DFT results

## Hf_Al at the 180° domain wall parallel to (10-10) in hexagonal wurtzite AlN, the zigzag inversion boundary IDB*, charge +1, one defect per 185 Å² of wall
r2SCAN+rVV10 results
distance from Hf to its nearest bonded neighbour at the lowest-energy domain-wall site: 2.00 Å
QB(Hf), lowest-energy site at the wall: 2.34 e
shortest hafnium bond in the energetically preferred domain: 2.02 Å
q_Bader(Hf) in the preferred domain: 2.33 e

## magnesium–hafnium pair on the aluminum sublattice at the 180-degree (11-20) domain wall in wurtzite-type AlN, the armchair inversion boundary, charge 0, defect at (0.333, 0.667, 0) and (-0.667, -0.333, 0) of the non-polar parent's cell, one defect per 107 Å² of wall
r2SCAN+rVV10 results
shortest hafnium bond in the energetically preferred domain: 1.97 Å
q_Bader(Hf) in the preferred domain: 2.32 e

## Hf in place of Zr at the 180° domain wall on (010) in polar orthorhombic (Pca21) Hf0.5Zr0.5O2, with the tetragonal pattern kept and the polar layers in register, cations ordered in planes that alternate along c, charge 0, defect at (0.5, 0, 0.5) of the non-polar parent's cell, one defect per 53 Å² of wall
r2SCAN+rVV10 results
distance from Hf to its nearest bonded neighbour at the lowest-energy domain-wall site: 2.02 Å
QB(Hf), lowest-energy site at the wall: 2.73 e
shortest hafnium bond in the energetically preferred domain: 2.03 Å
q_Bader(Hf) in the preferred domain: 2.73 e